Crystal; Symmetry; Case; Method; Calculated minimum vertical band gap [eV]
MgCu2SiSe3Te; Cm, no. 8; (0 1 0) surface plane, 8.2 Å thick layer; HSE06; 2.555
InAl2P3; Cc, no. 9; -; r2SCAN; 2.148
Rb2CdZn2O4; C2/m, no. 12; -; r2SCAN; 1.705
ZrSnTe4; Cmc2_1, no. 36; -; HSE12; 0.911
ordered Cd0.8Hg0.2S0.6Te0.4; Cm, no. 8; -; r2SCAN+D4; 0.595
BiInO3; Pnma; (001) surface, 11.2 Å film; HSE06; 3.415
MgC2 (magnesium acetylide); P4_2/mnm, no. 136; (1 0 0) surface plane, 11.8 Å thick layer; HISS; 4.509
MgPb6S7; C2/m, no. 12; (0 0 1) surface plane, 9.1 Å thick layer; r2SCAN; 1.718
CuHg2BS4; I-4, no. 82; -; HSE12+SOC; 1.595
CuPdBiSe3; P2_12_12_1, no. 19; (0 0 1) surface plane, 20.0 Å thick layer; HSE06; 1.387
ordered ZnS0.25Te0.75; I-42m, no. 121; -; r2SCAN; 1.770
Na4AgCl5; R-3m, no. 166; (11-20) surface plane, 7.9 Å thick layer; HSE06; 4.364
Cd3O2S; Cc; (010) surface, 17.0 Å film; HSE06; 1.497
double perovskite LiLa2SbO6; -; -; HSE06; 6.343
Cd2OTe; I-42d; (110) surface, 6.1 Å film; N12-SX; 1.853
B2PAs; I-42d, no. 122; (1 1 0) surface plane, 8.2 Å thick layer; HSE06; 1.563